Compound; Space group; Case; Method; Result
Ge3TiO8; Cmmm, No. 65; fixed Hf3TiO8 cell; DFT (PBE); "nearest-neighbor distance averaged over all atoms 2.174 Å; mean distance between the germanium site and the 8 closest atoms 2.180 Å"
Cu7GeSi; P3m1, No. 156; fixed Co7GeSi cell; DFT (PBE); "nearest-neighbor distance averaged over all atoms 2.402 Å; mean distance between the copper site and the 14 closest atoms 2.599 Å"
Sc2GaN3; P-3m1, No. 164; fixed Sc2InN3 cell; DFT (PBE); "nearest-neighbor distance averaged over all atoms 2.282 Å; mean distance between the gallium site and the 6 closest atoms 2.260 Å"
PtFe3; P4/mmm, No. 123; fixed MnFe3 cell; DFT (PBEsol); "nearest-neighbor distance averaged over all atoms 2.365 Å; mean distance between the platinum site and the 8 closest atoms 2.506 Å"
TlInS2-II; R-3m; +2.25% shear strain between [0001] and [11-20]; DFT (PBEsol); "nearest-neighbor distance averaged over all atoms 2.744 Å; distance from sulfur to the closest atom in its first coordination shell 2.627 Å; longest S bond length in the first coordination shell 2.654 Å"
Hf2GeTiO8; P-4m2, No. 115; fixed Hf2ZrTiO8 cell; DFT (PBE); "nearest-neighbor distance averaged over all atoms 2.004 Å; mean distance between the germanium site and the 4 closest atoms 1.986 Å"
Hf2Ti3O10; R-3m, No. 166; fixed Hf2Zr3O10 cell; DFT (PBE); "nearest-neighbor distance averaged over all atoms 2.148 Å; mean distance between the titanium site and the 8 closest atoms 2.175 Å"
LiGaGe; P6_3mc, No. 186; ε_biax = +2% in the (0001) plane, all other strains zero; DFT (PBEsol); "nearest-neighbor distance averaged over all atoms 2.650 Å; distance from gallium to the closest atom in its first coordination shell 2.586 Å; longest Ga bond length in the first coordination shell 2.817 Å"
hafnium titanate; P-4m2, No. 115; fixed HfSnO4 cell; DFT (PBE); "nearest-neighbor distance averaged over all atoms 2.003 Å; mean distance between the titanium site and the 4 closest atoms 1.982 Å"
HfTi4N5; I4/m, No. 87; -2.4% strain along the [100] axis, no transverse cell relaxation; DFT (PBE); "nearest-neighbor distance averaged over all atoms 2.088 Å; distance from nitrogen to the closest atom in its first coordination shell 2.056 Å; longest N bond length in the first coordination shell 2.183 Å"
C40 vanadium disilicide; -; ε_biax = -4.5% in the (10-10) plane, all other strains zero; DFT (r2SCAN); "nearest-neighbor distance averaged over all atoms 2.374 Å; distance from vanadium to the closest atom in its first coordination shell 2.389 Å; longest V bond length in the first coordination shell 2.656 Å"
strontium subnitride; R-3m, No. 166; fixed Ca2N cell; PBE+D3(BJ); "nearest-neighbor distance averaged over all atoms 2.484 Å; mean distance between the strontium site and the 3 closest atoms 2.484 Å"